DFT results

Compound  Space group  System  Theory  Result
tetragonal HfTaGe<sub>2</sub>  P4/mmm, tetragonal  -  DFT-r2SCAN  density of states within about 0.2 eV of the Fermi level 0.465 states/eV per atom; mean Fermi velocity 5.481 10⁵ m/s
KB2C6  Amm2  +1.5% uniaxial strain along [010]  DFT-PBE  density of states within about 0.2 eV of the Fermi level 0.225 states/eV per atom; uniaxial stress, positive in tension 4.989 GPa